{"compound": "ilmenite-type LiTaO3", "space_group": "R-3", "method": "PBE", "min. optical phonon freq. at Γ (imag. as negative) [cm^-1]": 111.0, "one-third of the trace of the high-frequency dielectric tensor": 4.124, "long-wavelength index of refraction (isotropic average)": 2.031, "birefringence (n_e − n_o)": -0.364, "measured": "LiTaO3 (R3c): electronic permittivity = 4.5 (single crystal, in the basal plane, 300 K, infrared reflectivity fit), refractive index = 2.18 (single crystal, at 633 nm, listed as n0), size of the birefringence = 0.002 (at 632.8 nm)"}
{"compound": "monoclinic Al₆P₄SbAs", "space_group": "Cm", "method": "GFN1-xTB (tight binding)", "min. optical phonon freq. at Γ (imag. as negative) [cm^-1]": 60.66}
{"compound": "MgCdZn2O4", "space_group": "Cm", "method": "SevenNet-0 (machine-learned potential)", "min. optical phonon freq. at Γ (imag. as negative) [cm^-1]": 73.84}
{"compound": "hexagonal ThZn₂", "space_group": "P6/mmm", "system": "[11̄00], [112̄0] shear strain component = +1.2%", "method": "PET-MAD-S 1.6 (machine-learned potential)", "min. optical phonon freq. at Γ (imag. as negative) [cm^-1]": 98.25}
{"compound": "BaCaSn2O6", "space_group": "Imm2", "method": "rigid-ion Morse (force field)", "min. optical phonon freq. at Γ (imag. as negative) [cm^-1]": -54.35}
{"compound": "trigonal BiGa₂N₃", "space_group": "P3m1", "system": "fixed InGa₂N₃ cell", "method": "PBE", "min. optical phonon freq. at Γ (imag. as negative) [cm^-1]": -31.76}
{"compound": "tetragonal CsSn₄As₃", "space_group": "P4/mmm", "method": "PBE", "min. optical phonon freq. at Γ (imag. as negative) [cm^-1]": 25.11}
{"compound": "δ-AuSn", "space_group": "P63/mmc", "system": "-2% uniaxial strain along [11-20]", "method": "r²SCAN", "min. optical phonon freq. at Γ (imag. as negative) [cm^-1]": 48.97}
{"compound": "GeSb2Te4", "space_group": "R3m", "method": "LDA", "min. optical phonon freq. at Γ (imag. as negative) [cm^-1]": 41.00}
{"compound": "wurtzite CdO", "space_group": "P63mc", "method": "PBEsol", "min. optical phonon freq. at Γ (imag. as negative) [cm^-1]": 54.53}
{"compound": "hexagonal LaIr₃Ge₂", "space_group": "P6/mmm", "method": "r²SCAN", "min. optical phonon freq. at Γ (imag. as negative) [cm^-1]": 49.23}
{"compound": "Mo2Ni", "space_group": "Fm-3m", "method": "MACE-MPA-0 (machine-learned potential)", "min. optical phonon freq. at Γ (imag. as negative) [cm^-1]": 130.1}
{"compound": "tetragonal LiFeP", "space_group": "P4/nmm", "system": "under uniaxial strain of +1.5% in the [001] direction", "method": "PET-MAD-S 1.6 (machine-learned potential)", "min. optical phonon freq. at Γ (imag. as negative) [cm^-1]": 246.4}
{"compound": "orthorhombic BaI2", "space_group": "Pnma", "method": "PBE+D3(BJ)", "min. optical phonon freq. at Γ (imag. as negative) [cm^-1]": 26.11, "one-third of the trace of the high-frequency dielectric tensor": 4.465, "long-wavelength index of refraction (isotropic average)": 2.113}
{"compound": "3C-SiC", "system": "under biaxial strain of -0.5% in the (111) plane", "method": "PBEsol", "min. optical phonon freq. at Γ (imag. as negative) [cm^-1]": 790.2}
{"compound": "AlN", "system": "under uniaxial strain of +2% in the [112̄0] direction", "method": "PBE", "min. optical phonon freq. at Γ (imag. as negative) [cm^-1]": 236.7}
{"compound": "CdI2-type HfSe₂", "method": "LDA", "min. optical phonon freq. at Γ (imag. as negative) [cm^-1]": 95.33}
{"compound": "orthorhombic In₃AlAs₃Bi", "space_group": "Amm2", "method": "PET-OMat-S (machine-learned potential)", "min. optical phonon freq. at Γ (imag. as negative) [cm^-1]": 18.35}
{"compound": "tetragonal WCo₆", "space_group": "I4/mmm", "method": "PET-OMat-S (machine-learned potential)", "min. optical phonon freq. at Γ (imag. as negative) [cm^-1]": 88.33}
{"compound": "rhombohedral In₂Ga₃NAs₄", "space_group": "R3m", "method": "PET-MAD-S 1.6 (machine-learned potential)", "min. optical phonon freq. at Γ (imag. as negative) [cm^-1]": 37.94}
{"compound": "monoclinic Au₃PdSn₄", "space_group": "P2/m", "method": "PET-OMat-S (machine-learned potential)", "min. optical phonon freq. at Γ (imag. as negative) [cm^-1]": 29.93}
{"compound": "Al6C3P2", "space_group": "R-3m", "method": "MACE-MPA-0 (machine-learned potential)", "min. optical phonon freq. at Γ (imag. as negative) [cm^-1]": 62.55}
{"compound": "rhombohedral GaAlAsSb", "space_group": "R3m", "method": "PET-OMat-S (machine-learned potential)", "min. optical phonon freq. at Γ (imag. as negative) [cm^-1]": 55.50}
{"compound": "orthorhombic AlGaPAs", "space_group": "Pmc2₁", "system": "under 2 GPa", "method": "PBEsol", "min. optical phonon freq. at Γ (imag. as negative) [cm^-1]": 65.14}
{"compound": "monoclinic NbSe₂Br₂", "space_group": "C2/m", "system": "under biaxial strain of +1.2% in the (001) plane", "method": "PBE+D3(BJ)", "min. optical phonon freq. at Γ (imag. as negative) [cm^-1]": 55.47}
{"compound": "monoclinic YAl₃N₄", "space_group": "Cm", "system": "fixed InAl₃N₄ cell", "method": "PBEsol", "min. optical phonon freq. at Γ (imag. as negative) [cm^-1]": 123.6, "one-third of the trace of the high-frequency dielectric tensor": 5.507, "long-wavelength index of refraction (isotropic average)": 2.347}
{"compound": "rhombohedral InAlAsSb", "space_group": "R3m", "system": "under biaxial strain of -2.4% in the (0001) plane", "method": "PET-OMAD-S (machine-learned potential)", "min. optical phonon freq. at Γ (imag. as negative) [cm^-1]": 41.19}
{"compound": "cubic TaFe₂Al", "space_group": "Fm3̄m", "system": "fixed CrFe₂Al cell", "method": "PET-OMat-S (machine-learned potential)", "min. optical phonon freq. at Γ (imag. as negative) [cm^-1]": 265.9}
{"compound": "trigonal ordered AlSe₀.₇₅S₀.₂₅", "space_group": "P3m1", "system": "under biaxial strain of -1% in the (0001) plane", "method": "PET-OMAD-S+D3(BJ) (machine-learned potential)", "min. optical phonon freq. at Γ (imag. as negative) [cm^-1]": 30.31}
{"compound": "MgZnO2", "space_group": "P4/mmm", "system": "+1.5% biaxial strain in the (001) plane", "method": "PBEsol", "min. optical phonon freq. at Γ (imag. as negative) [cm^-1]": 172.9, "one-third of the trace of the high-frequency dielectric tensor": 4.323, "long-wavelength index of refraction (isotropic average)": 2.079, "birefringence (n_e − n_o)": -0.011}
{"compound": "ZrVN2", "space_group": "P4/mmm", "method": "MACE-MPA-0 (machine-learned potential)", "min. optical phonon freq. at Γ (imag. as negative) [cm^-1]": 99.12}
{"compound": "fluorite-type CoSi₂", "space_group": "Fm3̄m", "system": "under biaxial strain of +1% in the (001) plane", "method": "PBEsol", "min. optical phonon freq. at Γ (imag. as negative) [cm^-1]": 327.5}